First-principles data

| Formula | Symmetry | Theory | Remark | Formation energy [eV per atom] | experimental value |
|---|---|---|---|---|---|
| 2H-niobium disulphide | - | LDA | doubtful: it includes the strain energy of another functional's geometry | -1.2 | NbS2 (phase not stated): formation enthalpy = -356 kJ/mol (298.15 K) |
| tantalum phosphide | I4$_{1}$md, No. 109 | PET-OMat-S (machine-learned potential) | - | -0.9 | - |